Computed values

| formula | space group | case | method | remark | result |
|---|---|---|---|---|---|
| BaPd3Ga2 | P6/mmm, no. 191 | Pd-site Zn, on 1 of 18 sublattice sites | WC | doubtful: it includes the strain energy of another functional's geometry | ΔE_sub 1.38 eV |
| TaIrSi | Pnma | - | DFT-r2SCAN | - | near-Fermi-level density of states (DOS, window half-width ≈ 0.4 eV) 0.267 states/eV per atom |
| Au3Cu | R-3m | (11-20) surface, 5.7 Å film | DFT-r2SCAN | - | average distance from each atom to its closest neighbor 2.599 Å; z_max − z_min of the slab's atomic positions 4.124 Å; shortest interatomic distance d_min 2.510 Å |
| BaIr2Ga9 | P6/mmm, no. 191 | neutral Ir vacancy, pure-element reservoirs, 24-atom supercell | MACE-MPA-0 (machine-learned potential) | - | E_f 1.47 eV |
| La2Pd4Ge3Si | P-4m2, no. 115 | Pd-site In (site 1 of 3), on 1 of 16 sublattice sites | DFT-r2SCAN | - | near-Fermi-level density of states (DOS, window half-width ≈ 0.4 eV) 0.441 states/eV per atom |
| In4Al4P5Sb3 | Pm, no. 6 | P-site Ge (site 4 of 5), on 1 of 10 sublattice sites | DFT-HSE06 | - | computed largest eigenvalue gap in the neighborhood of the Fermi level 0.592 eV; computed HOMO-LUMO energy gap ΔE_HL 0.000 eV |
| Zr3Pt2NiGe3 | Imm2 | - | r2SCAN+rVV10 | - | hole conductivity effective mass (directional harmonic mean) 0.456 m0 |
| Sr2Rh3Sn | R-3m, no. 166 | Sr-site Ba, on 1 of 8 sublattice sites | r2SCAN+SOC | doubtful: it includes the strain energy of another functional's geometry | ΔE_sub 0.27 eV |